| Compound | System | Method | Remark | Result |
|---|---|---|---|---|
| amorphous phase of In-Ga-Zn-O with 1:3:6 cation stoichiometry | Zn atom (bonded to 4 O; 3.29 Å from the defect) at an O vacancy (charge +2; the missing O was bonded to 2 Ga and 1 Zn; nearest metals Ga at 1.6 Å, Ga at 2.0 Å, Zn at 2.4 Å, Ga at 3.3 Å and Zn at 3.3 Å) | LAK on r2SCAN geometries | such values missed their lab check; a learned potential made the glass; includes a lasting rearrangement of the glass | ⁶⁷Zn C_Q 30.8 MHz |
| amorphous In-Zn-O with In:Zn = 1:1 | In atom (bonded to 5 O at 2.06 to 2.31 Å), undefected host, quenched structure no. 5 | r²SCAN | such values missed their lab check, which had only other elements; a learned potential made the glass; the sign means little, as η is near 1 | QCC C_Q for In-115 143 MHz; asymmetry parameter η of the electric field gradient tensor 0.94 |
| supported Ti_2 cluster on NH2- and NH-covered β-Si3N4(10-10) (4.5 and 4.5 per nm², respectively) | lowest-energy 3D or upright configuration | r2SCAN+rVV10 | may include a change of the surface itself | shortest Ti-Ti internuclear distance in the cluster 2.57 Å; closest contact with a surface N atom 2.24 Å; Q_Bader of the cluster 0.20 e; Hirshfeld-partitioned net spin moment on the supported cluster 5.4 μ_B; adhesion energy of the cluster to the support, without cluster relaxation energy (positive = attractive) 2.32 eV |
| 2×2 adatom structure of clean Si(111) | reaction GeH3Cl(g) → GeH3* + Cl* (dissociative adsorption; GeH3 goes to the Si rest atom and Cl to the Si adatom) at an adatom and the nearest rest atom (bare Si and bare Si), cell cross-section 1.54 nm² parallel to the surface | r2SCAN+rVV10 | not checked against measurements | reactant adsorption energy (negative if bound) -0.33 eV; E(product) − E(separated reactants) -2.51 eV |
| pristine InP(110) | Ru atom (in O3Ru; bonded to 3 O, and to In of the surface) of reacted RuO4 (split into O3Ru (on In and P) and O (on In and P)), adsorbed at an areal density of 0.68/nm² | r2SCAN ΔSCF on r2SCAN+rVV10 geometries | not checked against measurements; other products may be lower; less sure for a transition metal in a compound | Ru 3d5/2 CLS in the initial-state approximation, relative to Ru bonded to 4 O in an isolated RuO4 molecule -6.27 eV |
| single Al adatom at an A step (with a square microfacet) of Co(0001) | - | transition-state theory on RPBE | the same calculation in r2SCAN+rVV10 missed its lab check on barriers; the prefactor is assumed, and may be tenfold off | frequency per pathway of exchange descent at the step edge at 25 °C 280000 s⁻¹; frequency per pathway of exchange descent at the step edge at 100 °C 6.8e+06 s⁻¹; frequency per pathway of exchange descent at the step edge at 250 °C 2.5e+08 s⁻¹; frequency per pathway of exchange descent at the step edge at 400 °C 1.9e+09 s⁻¹ |
| amorphous HfO2 surface at a coverage of 6.7 F atoms per nm² | Cl atom (bonded to Ti; Cl-Ti 2.19 Å) of intact adsorbed TiCl4, adsorbed at an areal density of 0.84/nm² | r2SCAN ΔSCF on r2SCAN+rVV10 geometries | its lab check passed, but had no case like this; one small patch, and a learned potential made the glass; the surface is metastable, as it has a lower form; a bond of the surface opens | Cl 2p3/2 core ionization energy (relative to the vacuum level of the surface with no adsorbate, calibrated using one experimental peak) 204.13 eV |
| A-type lanthanum oxide | bismuth-for-lanthanum substitution (Bi_La), total spin moment of 1 μB in the -1 charge state and 0 μB in the -2 charge state | r²SCAN | one charge is never the lowest (negative U); the same atoms are lower as another defect; this method missed its lab check | (-/2-) CTL above the VBM 3.10 eV; (-/2-) CTL below the CBM 1.13 eV |